Ba2InSbSe5 (Cmc21) / r2SCAN / Kurtz–Perry effective second-harmonic generation coefficient dKP: 6.08 pm/V / maximum second-order NLO coefficient d for co-polarized fundamental and SH waves: 10.9 pm/V / Miller's ratio: 0.021 pm/V
orthorhombic Sr₂CaAs₂ (Ibam), evaluated at temperature T = 600 K / r²SCAN+rVV10 / frequency at 50% cumulative lattice thermal conductivity for 100 nm grains: 79 cm^-1 / frequency at 90% cumulative lattice thermal conductivity for 100 nm grains: 215 cm^-1